[DFT-r2SCAN] Ni13Ho4C4 (No. 65): avg. Bader charge (Ho) = 1.62 e, avg. Bader charge (Ni) = -0.20 e, avg. Bader charge (C) = -0.98 e
[DFT-r2SCAN] La2CuAu3 (Pmm2): unscreened Drude plasma energy = 4.60 eV, smallest principal value of unscreened ħω_p = 3.95 eV, lowest plasmon energy ħω_pl = 11.42 eV, plasmonic FOM (−Re ε/Im ε) at 633 nm = 1.2, fraction of incident sunlight absorbed by an opaque specimen = 36 %, fraction of daylight transmitted by a 10-nm-thick film = 47 %
[r²SCAN+U] SnW3P6O24 (No. 1): shortest P–O distance = 1.50 Å, shortest W–O distance = 1.89 Å, shortest Sn–O distance = 2.02 Å
[DFT-r2SCAN] AlZr4Ge (No. 124): atomic volume = 20.5 Å3/atom
[r²SCAN+U] MnVF6 (P-1): abs(CQ) for V = 13.7 MHz, highest NQR transition frequency for V = 2.92 MHz
[DFT-r2SCAN] K3VO3S (P21/m): atomic volume = 20.7 Å3/atom
[r²SCAN+U] Co2MgAgF8 (No. 38): Pugh's ratio B/G = 4.44, speed of longitudinal sound waves = 5.50 km s⁻¹, shear sound velocity = 2.29 km s⁻¹, mean acoustic wave velocity = 2.59 km s⁻¹, Debye temperature θD = 335 K, amorphous limit of the lattice thermal conductivity = 1.1 W/(m K)
[DFT-r2SCAN] CaPdF6 (P-31c): electron DOS effective mass = 15 mₑ, conduction-band effective DOS at 300 K = 1.4e+21 cm⁻³, energy offset of the second conduction band from the first = 0.00 eV, effective mass of holes = 6.0 mₑ, hole DOS effective mass = 14 mₑ, 300 K effective density of valence-band states NV = 1.3e+21 cm⁻³
[DFT-r2SCAN] YNiAl4Ge2 (R-3m): ρλ product along the least favorable axis = 61.1 ×10⁻¹⁶ Ω m²
[r²SCAN+U+rVV10] Mn2CaRb3Cl9 (No. 164): avg. Bader charge (Rb) = 0.89 e, avg. Bader charge (Ca) = 1.57 e, avg. Bader charge (Mn) = 1.47 e, avg. Bader charge (Cl) = -0.80 e
[r²SCAN+U+rVV10] MnAg2NaBr6 (No. 146): atomic volume = 26.5 Å3/atom
[r²SCAN+rVV10] Al2Ba3As4 (No. 15): bandgap pressure coefficient αP = -43.6 meV/GPa, theoretical band gap volume deformation potential = 1.94 eV, theoretical hydrostatic deformation potential of the lowest direct gap (dE/d ln V) = 1.94 eV, K = 44.3 GPa
[DFT-r2SCAN] Hf5Ru6Ga (Immm): number of 5d electrons per hafnium atom in filled states = 2.8, EF-referenced center of mass of the occupied Hf 5d partial DOS = -2.75 eV, number of 4d electrons per ruthenium atom in filled states = 7.4, EF-referenced center of mass of the occupied Ru 4d partial DOS = -2.40 eV, number of 4s electrons per gallium atom in filled states = 1.1, EF-referenced center of mass of the occupied Ga 4s partial DOS = -7.12 eV
[DFT-r2SCAN] ordered PdIn0.5Ga0.5 (No. 4): atomic volume = 16.4 Å3/atom
[DFT-r2SCAN] Ga3Ir4V (No. 139): average imaginary part of the interband relative permittivity (800–2500 nm) = 41
[r²SCAN+U] CoMgSr3O6 (No. 15): depth of the other spin channel's band edge below the valence band maximum = 0.13 eV, absolute difference between majority- and minority-spin CBM energies = 0.27 eV
[DFT-r2SCAN] BaPd4Pt (Cmmm): G = 47.9 GPa, Young's modulus of elasticity = 127 GPa, Poisson's ratio σ = 0.33, crystallographic density Dx = 10.9 g/cm³, K = 120 GPa, universal elastic anisotropy index = 0.23
[r²SCAN+rVV10] Y2CuSb4 (P-4m2): shortest Cu–Sb distance = 2.53 Å, nearest-neighbour Sb–Sb distance = 3.04 Å, shortest Y–Cu distance = 3.10 Å
[DFT-r2SCAN] AlRh3Zr2 (No. 194): ρλ product along the least favorable axis = 19.9 ×10⁻¹⁶ Ω m²
[DFT-r2SCAN] InNi2Ba (No. 166): ΔEf = -0.19 eV atom⁻¹
[DFT-r2SCAN] Sn3In2Mg2 (No. 65): mean atoms-in-molecules (AIM) basin volume for Mg = 8.7 Å^3, mean atoms-in-molecules (AIM) basin volume for In = 32.7 Å^3, mean atoms-in-molecules (AIM) basin volume for Sn = 30.9 Å^3
[r²SCAN+U] V2GaO6 (No. 8): 300 K effective density of valence-band states NV = 6.6e+20 cm⁻³, energy separation to the next valence band of the same spin = 2.17 eV, energy spacing ΔE between the α- and β-spin valence-band tops = 1.99 eV
[DFT-r2SCAN] Y6Al2Sb (Immm): DOS at the Fermi level = 0.67 per eV per atom
[DFT-r2SCAN] Fe6CoNi (R-3m): ρλ product along the least favorable axis = 14.3 ×10⁻¹⁶ Ω m², spin polarization P of the electric current = 89 %